Computed values

Within DFT-PBEsol, W$_{\mathrm{Cu}}$ in delafossite CuAlO$_{2}$ (R$\bar{3}$m) (site fraction 1/16) (remark: doubtful: the cell isn't fully relaxed) is found to have a net spin magnetization integrated over the cell of 3 μ_B and a maximum spin magnetic moment on a single atom of 1.149 μ_B.